With rev-vdW-DF2, we obtain for ordered LiI0.5Cl0.5 [P4/mmm, #123] (remark: doubtful: it includes the strain energy of another functional's geometry) a mixing energy relative to LiCl and LiI in the Fm-3m structure of 84.82 meV atom⁻¹.